Simulation summary

Task: estimate the rev-vdW-DF2 on r²SCAN+rVV10 geometries result for the reaction Si-O + H2 → Si-H + H-O of one molecule with one Si-O bond in low-density amorphous SiO2 (single 1.63 Å bond picked for low TS energy, attacked Si 4-fold coordinated by O, leaving O 2-fold coordinated by Si, bond angle at that O 125°) (remark: not checked against measurements; the glass is a bond-switching model).
Answer: energy of the molecule beside the bond before it reacts (relative to the free gas and the empty glass) -0.12 eV

Task: estimate the PBE0-D3(BJ) on r²SCAN+rVV10 geometries result for the reaction Ge-Se + HF → Ge-F + H-Se of one molecule with one Ge-Se bond in amorphous phase of GeSe2 (single site chosen for a low-energy product: bond length 2.4 Å, Ge under attack with 4 Se neighbors, departing Se with 2 Ge neighbors and a bond angle of 79°) (remark: not checked against measurements; a learned potential made the glass).
Answer: energy of the molecule beside the bond before it reacts (relative to the free gas and the empty glass) -0.30 eV

Q: What does r²SCAN+rVV10 give for the reaction Si-H + H2 → Si-H + H2 of one molecule with one Si-H bond in hydrogenated amorphous silicon carbonitride (SiCN:H) with 21% H (modelled as Si46N32C26H28) (at one 1.49 Å bond picked for a low transition state, with the attacked Si bonded to 1 H, 1 N and 2 C, and the leaving H to 1 Si) (remark: not checked against measurements; the glass is a bond-switching model; this glass's gap and easiest reactions may be those of defects)?
A: The energy of the molecule beside the bond before it reacts (relative to the free gas and the empty glass) is -0.14 eV.